1. Hf11Al3B16 (space group P-3m1): r²SCAN formation energy from the elements -0.90 eV per atom
2. Zr32N43 (space group P-1, No. 2): r²SCAN formation energy from the elements -1.75 eV per atom